## monoclinic ZrO₂, C(O)-Hᵢ associate, charge 0, spin 1/2, on the O site with 3 Zr at a mean 2.09 Å, about C1 symmetry, nucleus: H with 1 C at 1.10 Å and 1 Zr at 2.25 Å, part of the defect, 1.1 Å from the atom with the most spin
DFT-HSE06 results
remark: this charge is never the stable one
smallest-magnitude principal value of the ¹H hyperfine tensor: -6.70 MHz
¹H principal hyperfine coupling constant (intermediate in magnitude): -34.7 MHz
strongest principal component of the ¹H hyperfine interaction: -68.5 MHz

## beta-Si₃N₄ (space group P6₃/m), P(Si)-Hᵢ associate, charge -1, spin 1/2, about C1 symmetry, nucleus: H with 1 N at 1.02 Å, part of the defect, 2.65 Å from the atom with the most spin
DFT-HSE06 results
remark: this charge is never the stable one
smallest-magnitude principal value of the ¹H hyperfine tensor: -1.72 MHz
¹H principal hyperfine coupling constant (intermediate in magnitude): -2.77 MHz
strongest principal component of the ¹H hyperfine interaction: 4.36 MHz